DFT results

Calculations on NaTaS6 (Cc) with r2SCAN meta-GGA yield a distance to the next valence band of 0.05 eV.
Calculations on Ru5TaY2Si2 (#127) with r2SCAN meta-GGA yield a unscreened plasma energy of free electrons of 2.55 eV, a least unscreened plasma energy over polarisations of 2.36 eV, a lowest plasmon of 19.78 eV, a sunlight absorbed by an opaque piece of 51 %, a daylight through a 10 nm film of 20 % and a width of hyperbolic range of 0.00 eV.
Calculations on In3Ir2Ti2Hf (#38) with r2SCAN meta-GGA yield a quadrupole coupling size (Ti) of 30.3 MHz and a highest NQR line (Ti) of 6.41 MHz.
With r2SCAN meta-GGA, we obtain for ScAuSi (Pnma) a mean Bader charge (Sc) of 1.58 e, a mean Bader charge (Au) of -1.19 e and a mean Bader charge (Si) of -0.39 e.
With r2SCAN meta-GGA, we obtain for GaScCa2S5 (#36) an energy above hull of 31 meV/atom, a cohesive energy of 4.78 eV/atom and a density of 3.11 g/cm³.
With r2SCAN meta-GGA, we obtain for BaZnP2 (I4/mmm) an interband ε2 (3 eV) of 4.9 and an interband ε2 (5 eV) of 14.
Calculations on Pt2Ag5Au5 (C2/m) with r2SCAN meta-GGA yield a resistivity times mean free path along worst axis of 18.3 ×10⁻¹⁶ Ω m².
With r2SCAN shifted to the HSE06 gap, we obtain for BaSr2Ti2O7 (I4/mmm) a refractive index at 589 nm (across c) of 2.21 and a refractive index at 589 nm (along c) of 2.24.